At the r2SCAN+rVV10 level, Mo(CO)6 adsorbed on a full inhibitor layer of (dimethylamino)dimethyl(octyl)silane (bound by SiMe2(nOct)(NMe2) + H* → SiC10H23* + C2H7N; 2.8 per nm²) on amorphous SiO2 with 4.1 OH per nm² (1.45 nm² cell) (remark: not checked against measurements; one patch of a glass that a learned potential made; the slab has a lower form) shows an adsorption energy of the intact molecule, negative when bound of -0.76 eV.